binary-encounter-Bethe (BEB) theory on Hartree-Fock orbitals with an ωB97M-V threshold run on gaseous RhCp(CO)(NMe3), name: carbonyl(cyclopentadienyl)(trimethylamine)rhodium (remark: not checked against measurements; Hartree-Fock's electronic state may differ from DFT's) finished: total electron-impact ionization cross section at 8 eV = 0.552 Å², total electron-impact ionization cross section at 10 eV = 1.40 Å², total electron-impact ionization cross section at 12 eV = 2.72 Å², total electron-impact ionization cross section at 15 eV = 5.07 Å², total electron-impact ionization cross section at 20 eV = 10.7 Å², total electron-impact ionization cross section at 30 eV = 19.8 Å²
binary-encounter-Bethe (BEB) theory on Hartree-Fock orbitals with an ωB97M-V threshold run on gaseous Al(EtCp)Me, name: (ethylcyclopentadienyl)(methyl)aluminium (remark: not checked against measurements) finished: total electron-impact ionization cross section at 8 eV = 0.684 Å², total electron-impact ionization cross section at 10 eV = 1.52 Å², total electron-impact ionization cross section at 12 eV = 2.73 Å², total electron-impact ionization cross section at 15 eV = 4.83 Å², total electron-impact ionization cross section at 20 eV = 9.52 Å², total electron-impact ionization cross section at 30 eV = 16.3 Å²
binary-encounter-Bethe (BEB) theory on Hartree-Fock orbitals with an ωB97M-V threshold run on gaseous LuH2, name: lutetium dihydride (remark: not checked against measurements; Hartree-Fock's electronic state may differ from DFT's) finished: total electron-impact ionization cross section at 8 eV = 0.367 Å², total electron-impact ionization cross section at 10 eV = 0.808 Å², total electron-impact ionization cross section at 12 eV = 1.52 Å², total electron-impact ionization cross section at 15 eV = 2.70 Å², total electron-impact ionization cross section at 20 eV = 4.06 Å², total electron-impact ionization cross section at 30 eV = 5.38 Å²
binary-encounter-Bethe (BEB) theory on Hartree-Fock orbitals with an ωB97M-V threshold run on gaseous SiMe3(NC4H8), name: trimethyl(pyrrolidino)silane (remark: not checked against measurements) finished: total electron-impact ionization cross section at 8 eV = 0.00491 Å², total electron-impact ionization cross section at 10 eV = 0.393 Å², total electron-impact ionization cross section at 12 eV = 0.832 Å², total electron-impact ionization cross section at 15 eV = 2.70 Å², total electron-impact ionization cross section at 20 eV = 8.02 Å², total electron-impact ionization cross section at 30 eV = 15.9 Å²
binary-encounter-Bethe (BEB) theory on Hartree-Fock orbitals with an ωB97M-V threshold run on gaseous Ta(OEt)4, name: tetraethoxotantalum (remark: not checked against measurements; Hartree-Fock's electronic state may differ from DFT's) finished: total electron-impact ionization cross section at 8 eV = 0.290 Å², total electron-impact ionization cross section at 10 eV = 0.594 Å², total electron-impact ionization cross section at 12 eV = 0.952 Å², total electron-impact ionization cross section at 15 eV = 3.10 Å², total electron-impact ionization cross section at 20 eV = 9.26 Å², total electron-impact ionization cross section at 30 eV = 19.3 Å²
binary-encounter-Bethe (BEB) theory on Hartree-Fock orbitals with an ωB97M-V threshold run on gaseous Ru(C6H6), name: (benzene)ruthenium (remark: not checked against measurements; Hartree-Fock's electronic state may differ from DFT's) finished: total electron-impact ionization cross section at 8 eV = 0.705 Å², total electron-impact ionization cross section at 10 eV = 1.86 Å², total electron-impact ionization cross section at 12 eV = 3.30 Å², total electron-impact ionization cross section at 15 eV = 5.67 Å², total electron-impact ionization cross section at 20 eV = 9.63 Å², total electron-impact ionization cross section at 30 eV = 15.2 Å²
binary-encounter-Bethe (BEB) theory on Hartree-Fock orbitals with an ωB97M-V threshold run on gaseous Rh(iPr-amd)(CO), name: carbonyl(N,N'-diisopropylacetamidinato)rhodium (remark: not checked against measurements; Hartree-Fock's electronic state may differ from DFT's) finished: total electron-impact ionization cross section at 8 eV = 0.206 Å², total electron-impact ionization cross section at 10 eV = 0.796 Å², total electron-impact ionization cross section at 12 eV = 1.77 Å², total electron-impact ionization cross section at 15 eV = 4.33 Å², total electron-impact ionization cross section at 20 eV = 10.8 Å², total electron-impact ionization cross section at 30 eV = 21.0 Å²
binary-encounter-Bethe (BEB) theory on Hartree-Fock orbitals with an ωB97M-V threshold run on gaseous ZrBr, name: zirconium monobromide (remark: not checked against measurements; Hartree-Fock's electronic state may differ from DFT's; a ground state's spin is unsure) finished: total electron-impact ionization cross section at 8 eV = 0.466 Å², total electron-impact ionization cross section at 10 eV = 1.38 Å², total electron-impact ionization cross section at 12 eV = 2.54 Å², total electron-impact ionization cross section at 15 eV = 4.64 Å², total electron-impact ionization cross section at 20 eV = 7.07 Å², total electron-impact ionization cross section at 30 eV = 9.38 Å²
binary-encounter-Bethe (BEB) theory on Hartree-Fock orbitals with an ωB97M-V threshold run on gaseous ZrCp(NMe2)2, name: (cyclopentadienyl)bis(dimethylamido)zirconium (remark: not checked against measurements; Hartree-Fock's electronic state may differ from DFT's) finished: total electron-impact ionization cross section at 8 eV = 0.744 Å², total electron-impact ionization cross section at 10 eV = 1.84 Å², total electron-impact ionization cross section at 12 eV = 3.52 Å², total electron-impact ionization cross section at 15 eV = 6.36 Å², total electron-impact ionization cross section at 20 eV = 12.7 Å², total electron-impact ionization cross section at 30 eV = 22.1 Å²
binary-encounter-Bethe (BEB) theory on Hartree-Fock orbitals with an ωB97M-V threshold run on gaseous HfH2Cl, name: chlorodihydridohafnium (remark: not checked against measurements; Hartree-Fock's electronic state may differ from DFT's) finished: total electron-impact ionization cross section at 8 eV = 0.0133 Å², total electron-impact ionization cross section at 10 eV = 0.275 Å², total electron-impact ionization cross section at 12 eV = 0.609 Å², total electron-impact ionization cross section at 15 eV = 1.99 Å², total electron-impact ionization cross section at 20 eV = 4.36 Å², total electron-impact ionization cross section at 30 eV = 6.97 Å²
binary-encounter-Bethe (BEB) theory on Hartree-Fock orbitals with an ωB97M-V threshold run on gaseous Ru(C2H4), name: (ethylene)ruthenium (remark: not checked against measurements; Hartree-Fock's electronic state may differ from DFT's) finished: total electron-impact ionization cross section at 8 eV = 0.306 Å², total electron-impact ionization cross section at 10 eV = 1.11 Å², total electron-impact ionization cross section at 12 eV = 2.23 Å², total electron-impact ionization cross section at 15 eV = 4.02 Å², total electron-impact ionization cross section at 20 eV = 6.72 Å², total electron-impact ionization cross section at 30 eV = 10.1 Å²
binary-encounter-Bethe (BEB) theory on Hartree-Fock orbitals with an ωB97M-V threshold run on gaseous TiCpCl, name: chloro(cyclopentadienyl)titanium (remark: not checked against measurements; Hartree-Fock's electronic state may differ from DFT's) finished: total electron-impact ionization cross section at 8 eV = 0.0960 Å², total electron-impact ionization cross section at 10 eV = 0.405 Å², total electron-impact ionization cross section at 12 eV = 1.30 Å², total electron-impact ionization cross section at 15 eV = 3.29 Å², total electron-impact ionization cross section at 20 eV = 6.99 Å², total electron-impact ionization cross section at 30 eV = 12.2 Å²
binary-encounter-Bethe (BEB) theory on Hartree-Fock orbitals with an ωB97M-V threshold run on gaseous TaF(NH2), name: amidofluorotantalum (remark: not checked against measurements; Hartree-Fock's electronic state may differ from DFT's; a ground state's spin is unsure) finished: total electron-impact ionization cross section at 8 eV = 0.0765 Å², total electron-impact ionization cross section at 10 eV = 0.695 Å², total electron-impact ionization cross section at 12 eV = 1.40 Å², total electron-impact ionization cross section at 15 eV = 2.46 Å², total electron-impact ionization cross section at 20 eV = 4.09 Å², total electron-impact ionization cross section at 30 eV = 6.37 Å²
binary-encounter-Bethe (BEB) theory on Hartree-Fock orbitals with an ωB97M-V threshold run on gaseous Ge(vinyl), name: vinylgermanium (remark: not checked against measurements) finished: total electron-impact ionization cross section at 8 eV = 0.307 Å², total electron-impact ionization cross section at 10 eV = 0.865 Å², total electron-impact ionization cross section at 12 eV = 1.80 Å², total electron-impact ionization cross section at 15 eV = 3.12 Å², total electron-impact ionization cross section at 20 eV = 5.07 Å², total electron-impact ionization cross section at 30 eV = 7.55 Å²
binary-encounter-Bethe (BEB) theory on Hartree-Fock orbitals with an ωB97M-V threshold run on gaseous TiEtCl, name: chloro(ethyl)titanium (remark: not checked against measurements; its ionization threshold is unsure; Hartree-Fock's electronic state may differ from DFT's) finished: total electron-impact ionization cross section at 8 eV = 0.0992 Å², total electron-impact ionization cross section at 10 eV = 0.373 Å², total electron-impact ionization cross section at 12 eV = 0.904 Å², total electron-impact ionization cross section at 15 eV = 2.49 Å², total electron-impact ionization cross section at 20 eV = 5.35 Å², total electron-impact ionization cross section at 30 eV = 9.16 Å²
binary-encounter-Bethe (BEB) theory on Hartree-Fock orbitals with an ωB97M-V threshold run on gaseous Ga(EtCp)Me, name: (ethylcyclopentadienyl)(methyl)gallium (remark: not checked against measurements) finished: total electron-impact ionization cross section at 8 eV = 0.225 Å², total electron-impact ionization cross section at 10 eV = 1.14 Å², total electron-impact ionization cross section at 12 eV = 2.27 Å², total electron-impact ionization cross section at 15 eV = 4.24 Å², total electron-impact ionization cross section at 20 eV = 8.89 Å², total electron-impact ionization cross section at 30 eV = 15.7 Å²
binary-encounter-Bethe (BEB) theory on Hartree-Fock orbitals with an ωB97M-V threshold run on gaseous Nb(NtBu)H, name: (tert-butylimido)hydridoniobium (remark: not checked against measurements; Hartree-Fock's electronic state may differ from DFT's) finished: total electron-impact ionization cross section at 8 eV = 0.296 Å², total electron-impact ionization cross section at 10 eV = 0.830 Å², total electron-impact ionization cross section at 12 eV = 1.86 Å², total electron-impact ionization cross section at 15 eV = 3.96 Å², total electron-impact ionization cross section at 20 eV = 8.14 Å², total electron-impact ionization cross section at 30 eV = 13.7 Å²
binary-encounter-Bethe (BEB) theory on Hartree-Fock orbitals with an ωB97M-V threshold run on gaseous ZrMeF, name: fluoro(methyl)zirconium (remark: not checked against measurements; Hartree-Fock's electronic state may differ from DFT's; a ground state's spin is unsure) finished: total electron-impact ionization cross section at 8 eV = 0.325 Å², total electron-impact ionization cross section at 10 eV = 0.926 Å², total electron-impact ionization cross section at 12 eV = 1.65 Å², total electron-impact ionization cross section at 15 eV = 2.66 Å², total electron-impact ionization cross section at 20 eV = 4.54 Å², total electron-impact ionization cross section at 30 eV = 6.95 Å²
binary-encounter-Bethe (BEB) theory on Hartree-Fock orbitals with an ωB97M-V threshold run on gaseous Zr(OH)2, name: dihydroxozirconium (remark: not checked against measurements; its ionization threshold is unsure; Hartree-Fock's electronic state may differ from DFT's; a ground state's spin is unsure) finished: total electron-impact ionization cross section at 8 eV = 0.545 Å², total electron-impact ionization cross section at 10 eV = 1.28 Å², total electron-impact ionization cross section at 12 eV = 1.89 Å², total electron-impact ionization cross section at 15 eV = 2.88 Å², total electron-impact ionization cross section at 20 eV = 4.56 Å², total electron-impact ionization cross section at 30 eV = 6.72 Å²
binary-encounter-Bethe (BEB) theory on Hartree-Fock orbitals with an ωB97M-V threshold run on gaseous Co(CO)(NO)(CNMe), name: carbonyl(methyl isocyanide)(nitrosyl)cobalt (remark: not checked against measurements; its ionization threshold is unsure; Hartree-Fock's electronic state may differ from DFT's; spin-contaminated) finished: total electron-impact ionization cross section at 8 eV = 0.145 Å², total electron-impact ionization cross section at 10 eV = 0.399 Å², total electron-impact ionization cross section at 12 eV = 0.781 Å², total electron-impact ionization cross section at 15 eV = 1.47 Å², total electron-impact ionization cross section at 20 eV = 3.45 Å², total electron-impact ionization cross section at 30 eV = 7.46 Å²
binary-encounter-Bethe (BEB) theory on Hartree-Fock orbitals with an ωB97M-V threshold run on gaseous BMe(OH), name: hydroxo(methyl)boron (remark: not checked against measurements) finished: total electron-impact ionization cross section at 8 eV = 0.0549 Å², total electron-impact ionization cross section at 10 eV = 0.328 Å², total electron-impact ionization cross section at 12 eV = 0.570 Å², total electron-impact ionization cross section at 15 eV = 0.928 Å², total electron-impact ionization cross section at 20 eV = 2.27 Å², total electron-impact ionization cross section at 30 eV = 4.36 Å²
binary-encounter-Bethe (BEB) theory on Hartree-Fock orbitals with an ωB97M-V threshold run on gaseous WCp(CO)2, name: dicarbonyl(cyclopentadienyl)tungsten (remark: not checked against measurements; Hartree-Fock's electronic state may differ from DFT's; a ground state's spin is unsure) finished: total electron-impact ionization cross section at 8 eV = 0.142 Å², total electron-impact ionization cross section at 10 eV = 0.767 Å², total electron-impact ionization cross section at 12 eV = 2.04 Å², total electron-impact ionization cross section at 15 eV = 3.84 Å², total electron-impact ionization cross section at 20 eV = 7.57 Å², total electron-impact ionization cross section at 30 eV = 13.8 Å²
binary-encounter-Bethe (BEB) theory on Hartree-Fock orbitals with an ωB97M-V threshold run on gaseous Ir(acac)3, name: tris(acetylacetonato)iridium (remark: not checked against measurements; Hartree-Fock's electronic state may differ from DFT's) finished: total electron-impact ionization cross section at 8 eV = 0.491 Å², total electron-impact ionization cross section at 10 eV = 1.61 Å², total electron-impact ionization cross section at 12 eV = 3.23 Å², total electron-impact ionization cross section at 15 eV = 6.54 Å², total electron-impact ionization cross section at 20 eV = 15.7 Å², total electron-impact ionization cross section at 30 eV = 30.6 Å²
binary-encounter-Bethe (BEB) theory on Hartree-Fock orbitals with an ωB97M-V threshold run on gaseous TiF(OH), name: fluoro(hydroxo)titanium (remark: not checked against measurements; Hartree-Fock's electronic state may differ from DFT's) finished: total electron-impact ionization cross section at 8 eV = 0.0569 Å², total electron-impact ionization cross section at 10 eV = 0.269 Å², total electron-impact ionization cross section at 12 eV = 0.458 Å², total electron-impact ionization cross section at 15 eV = 0.872 Å², total electron-impact ionization cross section at 20 eV = 1.98 Å², total electron-impact ionization cross section at 30 eV = 3.77 Å²